Calculated properties

[GGA-PBE] Cu2Al3 [P-3m1, #164], (0001) surface, film 20.2 angstroms in thickness: E_surf = 1.12 J/m²
[WC] Li3Ag [P63/mmc], (0001) surface, 11.6 Å film: density of states within about 0.2 eV of the Fermi energy = 0.492 states/eV per atom
[SevenNet-l3i5 (machine-learned potential)] rutile vanadium dioxide, (001) surface, film 4.2 angstroms in thickness: E_surf = 1.49 J/m²
[GGA-PBEsol] In2Ga2AlAs5 [Cm]: formation energy from the elements = -0.28 eV atom⁻¹
[WC] Ge3C [P2/m]: density of states within about 0.4 eV of the Fermi energy = 0.174 states/eV per atom
[LDA] In3Al3P3Sb2As [Pmm2, #25] (remark: doubtful: it includes the strain energy of another functional's geometry): E_mix (ref. InAlPAs and InAlPSb, both Pmm2) = 11.47 meV/atom
[r²SCAN] LiMnAs [P4/nmm, #129], Cu-for-Li substitution, 1 out of 8: density of states within about 0.4 eV of the Fermi energy = 0.045 states/eV per atom, net spin magnetic moment per cell = 0.000 μB, maximum site-projected spin moment = 3.803 μB
[optB88-vdW] 2H-tungsten telluride (remark: doubtful): hole effective mass (harmonic mean over directions) = 0.506 m_0